Formula & Space group & System & Theory & Result \\
\hline
HgGeSe & P3m1, No. 156 & (11-20) facet, 9.8 Å film & MS0 & calculated minimum direct band gap 1.017 eV \\
PdGeS₃ & Cmc2₁, No. 36 & isolated sheet, 2 layers & rev-vdW-DF2 & valence band maximum below the vacuum level 5.6 eV \\